## Cu$_{2}$ZnSnO$_{4}$ in C2/m, no. 12, neutral missing tin atom, 32-atom cell, from the pure elements
PBEsol results
defect formation energy: 6.36 eV

## MgZn5S2Se4 in Cm, neutral Mg-on-Zn antisite (site 5 of 5), 24-atom cell, from the pure elements
OFR2 results
remark: doubtful: it includes the strain energy of another functional's geometry
defect formation energy: -1.06 eV

## SrAg$_{6}$As$_{2}$ in P4/mmm, no. 123, neutral missing arsenic atom, 36-atom cell, from the pure elements
HSE06 results
remark: doubtful: it includes the strain energy of another functional's geometry
defect formation energy: 0.59 eV

## Ti$_{2}$FeCoSb$_{2}$ in R3m, no. 160, neutral antimony-on-cobalt antisite, 24-atom cell, from the pure elements
r2SCAN results
defect formation energy: 3.69 eV

## Ti4CuGaN2 in P-6m2, neutral Ti vacancy (site 1 of 2), 32-atom cell, from the pure elements
PET-OMat-S (machine-learned potential) results
defect formation energy: 3.39 eV

## La$_{2}$Pt$_{4}$Ga$_{3}$Al in P$\bar{4}$m2, no. 115, neutral platinum-on-lanthanum antisite, 30-atom cell, from the pure elements
SOGGA results
remark: doubtful: it includes the strain energy of another functional's geometry
defect formation energy: 3.65 eV

## BaCuP$_{2}$O$_{7}$ in P$\bar{1}$, no. 2, neutral missing oxygen atom (site 4 of 7), 44-atom cell, from the pure elements
r²SCAN+D3(BJ) results
remark: doubtful: it includes the strain energy of another functional's geometry
defect formation energy: 4.38 eV

## Ba$_{7}$Bi$_{3}$O$_{2}$ in I4/mmm, no. 139, neutral missing bismuth atom (9-fold site), 24-atom cell, from the pure elements
r²SCAN+SOC results
remark: doubtful: it includes the strain energy of another functional's geometry
defect formation energy: 4.01 eV

## Ba$_{2}$Ag$_{4}$SnGe$_{3}$ in P$\bar{4}$m2, no. 115, neutral missing silver atom (site 2 of 3), 40-atom cell, from the pure elements
PET-MAD-S 1.6 (machine-learned potential) results
defect formation energy: 1.08 eV

## ZrNb$_{3}$N$_{4}$ in P$\bar{6}$m2, no. 187, neutral zirconium-on-niobium antisite (site 1 of 2), 32-atom cell, from the pure elements
PBEsol results
defect formation energy: -1.02 eV

## Cd$_{4}$SnS$_{5}$ in I4/mmm, no. 139, neutral missing cadmium atom (site 1 of 2), 50-atom cell, from the pure elements
PET-OMat-S (machine-learned potential) results
defect formation energy: 0.63 eV

## AuCu$_{3}$Sn$_{2}$Bi$_{2}$ in P3m1, no. 156, neutral missing bismuth atom (next to 3 Au and 3 Cu), 32-atom cell, from the pure elements
SOGGA results
remark: doubtful: it includes the strain energy of another functional's geometry
defect formation energy: 1.61 eV

## ZrTiW2Si8 in C222, neutral Si vacancy (next to 5 Si, 2 Ti, 2 W and 1 Zr), 24-atom cell, from the pure elements
r2SCAN results
defect formation energy: 1.53 eV

## VMo8 in I4/mmm, neutral V-on-Mo antisite (next to 8 Mo), 27-atom cell, Mo-rich
r²SCAN+SOC results
remark: doubtful: it includes the strain energy of another functional's geometry
defect formation energy: 0.03 eV

## TaMoS$_{3}$Se in P3m1, no. 156, neutral missing sulfur atom (site 6 of 6), 36-atom cell, from the pure elements
r²SCAN+D3(BJ)-ATM+SOC results
remark: doubtful: it includes the strain energy of another functional's geometry
defect formation energy: 3.01 eV

## In$_{6}$GaAlN$_{8}$ in Cm, no. 8, neutral missing nitrogen atom (site 3 of 8), 32-atom cell, from the pure elements
vdW-DF3-opt2 results
remark: doubtful: it includes the strain energy of another functional's geometry
defect formation energy: 2.90 eV

## ZnInNO in Pmc2$_{1}$, no. 26, neutral missing oxygen atom, 32-atom cell, from the pure elements
MACE-MPA-0 (machine-learned potential) results
defect formation energy: 3.85 eV

## Ca3MgPd8 in Cm, neutral Pd vacancy (site 4 of 4), 36-atom cell, from the pure elements
TM results
remark: doubtful: it includes the strain energy of another functional's geometry
defect formation energy: 1.85 eV

## NbWGeSi3 in P4mm, neutral W vacancy, 24-atom cell, from the pure elements
PBEsol results
defect formation energy: 3.68 eV

## TiMo$_{5}$Ir$_{2}$ in P$\bar{4}$m2, no. 115, neutral missing iridium atom, 32-atom cell, from the pure elements
r2SCAN results
defect formation energy: 4.06 eV

## InAl$_{8}$ in I4/mmm, no. 139, neutral missing aluminum atom (next to 11 Al and 1 In), 27-atom cell, Al-rich
LDA results
remark: doubtful: it includes the strain energy of another functional's geometry
defect formation energy: 0.40 eV

## Cd7HgS6Te2 in P3m1, neutral S vacancy (site 2 of 6), 48-atom cell, from the pure elements
PBEsol results
defect formation energy: 2.60 eV

## WTi7Si5Ge3 in Pm, neutral Si vacancy (site 2 of 5), 32-atom cell, from the pure elements
HSE06 results
remark: doubtful: it includes the strain energy of another functional's geometry
defect formation energy: 2.10 eV

## MgZnGa$_{4}$O$_{8}$ in C2/m, no. 12, neutral missing oxygen atom (next to 3 Ga and 1 Mg), 28-atom cell, from the pure elements
SevenNet-0 (machine-learned potential) results
defect formation energy: 5.49 eV